BaNi5Si3 (space group Cmcm) | r2SCAN meta-GGA | closest Ni–Si contact distance 2.24 angstrom | closest Ba–Si contact distance 3.24 angstrom